Task: estimate the RPBE on r²SCAN geometries result for vacancy-mediated Os diffusion in Mo3Si (Pm-3n, No. 223) (occupying the Mo lattice site, associated with a missing Mo atom) (remark: the same calculation in r2SCAN missed its lab check; an upper bound).
Answer: E_a for diffusion at constant c_v 2.33 eV

Task: estimate the optB86b-vdW on r²SCAN geometries result for vacancy-mediated Zr diffusion in RhSi (Pnma, No. 62) (Rh sublattice, paired with V_Rh, lattice parameters b < a < c) (remark: the same calculation in r2SCAN missed its lab check; may not be converged with the cell's size; an upper bound).
Answer: E_a for diffusion at constant c_v 2.18 eV

Q: What does RPBE on r²SCAN geometries give for Au migration by the vacancy mechanism in RuTi (Pm-3m) (on Ru's site, paired with a vacancy of Ru) (remark: the same calculation in r2SCAN missed its lab check; an upper bound)?
A: The E_a for diffusion at constant c_v is 3.53 eV.

Task: estimate the PBEsol on r²SCAN geometries result for vacancy-mediated La diffusion in CMo2 (Pbcn, No. 60) (replacing molybdenum, paired with a molybdenum vacancy, with a < c < b) (remark: the same calculation in r2SCAN missed its lab check).
Answer: E_a for diffusion at constant c_v 1.96 eV